Simulation summary

According to r2SCAN+rVV10, a surface Si atom (bonded to 3 Si, and to F of the adsorbate; 2.9 Å below the adsorbate-free surface's top heavy atom; one of 2 alike) beside reacted ClF3 (split into Cl (on Si) and 3 × F (on Si)) on dimerized Si(100) (2×1) fully covered by NH2/H pairs, one per dimer, with the NH2 groups in line along one side of the row (θ = 0.85 nm⁻²) (remark: other products may be lower) has a shortest Si–Si bond length of 2.33 Å, a length of the longest silicon–silicon bond of 2.39 Å and a length of the Si-F bond to the adsorbed species of 1.62 Å.
At the r2SCAN+rVV10 level, a surface Si atom (bonded to 2 Si and 4 Ti, and to Ga of the adsorbate; 0.1 Å below the adsorbate-free surface's top heavy atom) beside intact adsorbed GaMe3 on clean C54 TiSi2(001) surface (θ = 0.64 nm⁻²) (remark: the thin slab distorts; the surface is metastable, as it has a lower form; at best metastable, as a reacted form is lower) shows a shortest Si–Si bond length of 2.44 Å, a length of the longest silicon–silicon bond of 2.53 Å, a shortest Si–Ti bond of 2.61 Å, a Si-Ti bond length (max) of 2.75 Å and a length of the Si-Ga bond to the adsorbed species of 2.46 Å.
At the r2SCAN+rVV10 level, a surface Si atom (bonded to 2 Si and Ge, and to O of the adsorbate; 0.7 Å below the adsorbate-free surface's top heavy atom) beside intact adsorbed acetic acid on uncovered (100) face of Si0.5Ge0.5, reconstructed into asymmetric dimers with primitive (2×2) periodicity (θ = 0.82 nm⁻²) (remark: one random arrangement of the alloy) shows a shortest Si–Si bond length of 2.35 Å, a length of the longest silicon–silicon bond of 2.36 Å, a Si–Ge bond length of 2.50 Å and a length of the Si-O bond to the adsorbed species of 1.81 Å.